We ran Boltzmann equation in r2SCAN+rVV10, with Si's mass set to 65.4 on chalcopyrite zinc silicon diarsenide (temperature: 300, mass of: Si, mass: 65.4) and found that its average lattice thermal conductivity at 300 K (BTE, r2SCAN) with the atomic mass of one element changed is 22.85 W/m-K, its phonon thermal conductivity κ_ph in the highest-κ direction at 300 K, from the Boltzmann equation with r2SCAN and a modified mass for one element is 23.03 W/m-K, its r2SCAN BTE phonon thermal conductivity κ_ph in the direction of poorest heat conduction at 300 K, with one element assigned a different mass is 22.48 W/m-K, its lattice thermal conductivity anisotropy κ_max/κ_min at 300 K with one element's mass changed (BTE, r2SCAN) is 1.02, its orientationally averaged lattice thermal conductivity κ_l at 300 K with monoisotopic elements and mass substitution on one species (Peierls–Boltzmann equation, r2SCAN) is 23.39 W/m-K and its mean relative phonon linewidth at 300 K (BTE, r2SCAN, one element's mass changed) is 0.57 %.

When O₉P₂Sb₂Tl₂ [P2₁/c, #14] is calculated with r²SCAN, the volume per atom is 18.1 Å^3/atom.

We ran r2SCAN+U on the samarium vanadium oxide Sm₂V₂O₇ [Fd-3m, #227] and found that its bulk modulus B_0 is 208 GPa.

We ran PBEsol, for the best-conducting or the mean polarisation on zirconium(III) nitride [P6₃/mmc, #194] (wavelength: 800, thickness: 10) and found that its interband onset energy (interband ε₂ = 1, best-conducting or average polarisation) is 1.82 eV.

When Ta2W2O11 [C2/m] is calculated with r2SCAN+U, the calculated band gap E_g is 1.89 eV.

When ZnBe4Te5 [R3m] (temperature: 300) is calculated with Boltzmann equation in PBEsol, the isotropic average of κ_ph at T = 300 K from the Peierls-Boltzmann equation at the PBEsol level is 22.95 W/m-K, the smallest eigenvalue of κ_lat (PBEsol, phonon BTE, T = 300 K) is 12.12 W/m-K, the ratio of highest to lowest directional lattice thermal conductivity at 300 K from the Boltzmann transport equation with PBEsol is 2.34, the average fractional linewidth Γ/ω at T = 300 K from the phonon BTE with PBEsol force constants is 0.43 % and the ratio of off-diagonal to total phonon thermal conductivity at 300 K in a PBEsol BTE calculation is 1.23 %.

We ran r2SCAN+U on the (110) surface of NiV2O6 [P21/c] and found that its specific surface energy is 0.66 J/m^2.

When Mg3Cd3In [R3] is calculated with r²SCAN, the volume per atom is 21.9 Å^3/atom.

We ran HSE06 on Ge₅Mg₂N₈ [P2₁/m, #11] and found that its calculated band gap E_g is 3.26 eV.

We ran r²SCAN on a (331) slab of V-W compound VW₃ [Fm-3m, #225] and found that its specific surface energy is 3.68 J/m^2.

We ran PBEsol on the sodium tantalum nitride Na₂TaN₂ [P-3m1, #164] and found that its shear modulus is 35 GPa and its Young's modulus is 90 GPa.

When the lithium aluminum niobium oxide Li₄Al₃NbO₈ [R3m, #160] (element: O) is calculated with r²SCAN, the average O 1s screening shift is 2.21 eV.

We ran r2SCAN+rVV10 on the lithium iridium fluoride Li₅Ir₄F [P6₃/mmc, #194] and found that its calculated band gap E_g is 0.00 eV.

When B₂Be₂O₅ [Cmc2₁, #36] is calculated with DD-r2SCANH, the E_g^dir − E_g (DD-r2SCANH) is 0.21 eV.

When a (11-22) slab of tantalum iridium boride TaIrB₂ [P-6m2, #187] is calculated with PBEsol, the E_vac − E_F is 4.27 eV.

We ran HSE06 on the lutetium yttrium oxide LuYO₃ [P6₃/mmc, #194] and found that its calculated E_g^dir is 4.81 eV.